aqueous Si(OH)3-C(SiH3)3 + HF reaction (Si-C cleavage, SiC or SiCO cluster model), microsolvated by 3 extra waters, 1 mol/L etchant, associative route / ωB97M-V/SMD//B3LYP-D4 (remark: this method missed its lab check; no saddle was found, so a constrained structure stands in for it) / electronic energy of the second transition state relative to the separated reactants (Si-C breaks) 57.3 kJ/mol
orthorhombic CaNiIn2 [Cmcm, #63], after r2SCAN structural relaxation, unit cell with a < c < b / LAK + Boltzmann transport with a constant relaxation time (remark: the same calculation in r2SCAN missed its lab check on Hall coefficients for a constant mean free path; a component's sign depends on the scattering that is assumed) / ordinary weak-field Hall coefficient at 295 K (negative if electron-like) (field along a) 0.993 ×10⁻¹⁰ m³/C / ordinary weak-field Hall coefficient at 295 K (negative if electron-like) (field along b) 3.14 ×10⁻¹⁰ m³/C / ordinary weak-field Hall coefficient at 295 K (negative if electron-like) (field along c) -0.148 ×10⁻¹⁰ m³/C / ordinary weak-field Hall coefficient at 295 K (negative if electron-like) (averaged over directions) 1.33 ×10⁻¹⁰ m³/C